Y2ScPd3 (space group Cmcm, No. 63), H_i / r2SCAN / binding energy of one added H atom: 0.32 eV / volume that one added H atom takes up: 1.3 Å³ / change of the cell's net moment with one H atom added: 0.00 μB
Ca5Nb35C39 (space group P4/m, No. 83), H_i / LDA / binding energy of one added H atom: 1.69 eV / volume that one added H atom takes up: 1.2 Å³ / change of the cell's net moment with one H atom added: 0.87 μB
Ti2Os3Si (space group I4/mmm, No. 139), H_i / r2SCAN / binding energy of one added H atom: -0.96 eV / volume that one added H atom takes up: 2.5 Å³ / change of the cell's net moment with one H atom added: 0.00 μB
Sc4Ti9C11 (space group C2/m, No. 12), H_i / r2SCAN / binding energy of one added H atom: 1.34 eV / volume that one added H atom takes up: -1.3 Å³ / change of the cell's net moment with one H atom added: -1.1 μB
Ca5Pd2 (space group C2/c, No. 15), H_i / r2SCAN / binding energy of one added H atom: 0.72 eV / volume that one added H atom takes up: -8.1 Å³ / change of the cell's net moment with one H atom added: 0.00 μB
VW2C3 (space group P63/mmc), interstitial H / r2SCAN / binding energy of one added H atom: -1.14 eV / volume that one added H atom takes up: 2.7 Å³ / change of the cell's net moment with one H atom added: 0.48 μB
BeSiP2 (space group Pna2_1, No. 33), H_i / r2SCAN / binding energy of one added H atom: -1.90 eV / volume that one added H atom takes up: 7.4 Å³ / change of the cell's net moment with one H atom added: 0.00 μB
Mg7In2 (space group P-31m, No. 162), H_i / r2SCAN (remark: in a cell of 9 atoms) / binding energy of one added H atom: 0.02 eV / volume that one added H atom takes up: 2.0 Å³
zinc-blende ZnTe, H_i / r2SCAN / binding energy of one added H atom: -1.96 eV / volume that one added H atom takes up: 11.3 Å³ / change of the cell's net moment with one H atom added: 0.00 μB
TiCoGa5 (space group P4/mmm, No. 123), H_i / r2SCAN / binding energy of one added H atom: -0.89 eV / volume that one added H atom takes up: 3.6 Å³ / change of the cell's net moment with one H atom added: 0.00 μB
Ti3N4 (space group C2/m), interstitial H / r2SCAN (remark: may include the filling of a band) / binding energy of one added H atom: 0.31 eV
Fe2Co (space group I4/mmm, No. 139), H_i / r2SCAN (remark: in a cell of 15 atoms) / binding energy of one added H atom: -0.50 eV / volume that one added H atom takes up: 3.3 Å³
Nd2ThPt2 (space group R-3, No. 148), H_i / r2SCAN (remark: 4f moments left out) / binding energy of one added H atom: 1.03 eV / volume that one added H atom takes up: -1.6 Å³ / change of the cell's net moment with one H atom added: 0.00 μB
Ta8WN9 (space group R3m, No. 160), H_i / r2SCAN / binding energy of one added H atom: -1.54 eV / volume that one added H atom takes up: 2.8 Å³ / change of the cell's net moment with one H atom added: 0.00 μB
C15 NdMg2, H_i / r2SCAN (remark: 4f moments left out) / binding energy of one added H atom: 0.48 eV / volume that one added H atom takes up: 3.1 Å³ / change of the cell's net moment with one H atom added: 0.00 μB
Re3OsAl4Si4 (space group P4mm), interstitial H / r2SCAN / binding energy of one added H atom: -1.42 eV / volume that one added H atom takes up: 4.7 Å³ / change of the cell's net moment with one H atom added: 0.00 μB
Zn19Hf20N40 (space group Cm, No. 8), H_i / r2SCAN / binding energy of one added H atom: 1.10 eV / volume that one added H atom takes up: -1.4 Å³ / change of the cell's net moment with one H atom added: 1 μB
NaZn13-type LaCu13, H_i / r2SCAN (remark: in a cell of 28 atoms) / binding energy of one added H atom: -0.01 eV / volume that one added H atom takes up: 1.5 Å³
CoNi12Ga2Sb (space group P4/mmm), interstitial H / r2SCAN / binding energy of one added H atom: 0.18 eV / volume that one added H atom takes up: 1.9 Å³ / change of the cell's net moment with one H atom added: 0.55 μB / net moment lost on adding one H atom: -0.55 μB
Ni9RuCu2 (space group P-3m1, No. 164), H_i / r2SCAN / binding energy of one added H atom: -0.03 eV / volume that one added H atom takes up: 2.0 Å³ / change of the cell's net moment with one H atom added: -0.60 μB / net moment lost on adding one H atom: 0.60 μB
MoAs2 (space group C2/m, No. 12), H_i / r2SCAN / binding energy of one added H atom: -1.08 eV / volume that one added H atom takes up: 3.7 Å³ / change of the cell's net moment with one H atom added: 0.00 μB
In4Sb3P (space group Pmm2, No. 25), H_i / r2SCAN+rVV10 (remark: in a cell of 16 atoms) / binding energy of one added H atom: -1.14 eV / volume that one added H atom takes up: 20.7 Å³
Fe2CoSi3 (space group Cmmm, No. 65), H_i / r2SCAN / binding energy of one added H atom: -1.57 eV / volume that one added H atom takes up: 4.5 Å³ / change of the cell's net moment with one H atom added: 0.00 μB
Ti5Nb3B8C4 (space group R-3m, No. 166), H_i / r2SCAN (remark: in a cell of 60 atoms) / binding energy of one added H atom: -1.21 eV / volume that one added H atom takes up: 2.1 Å³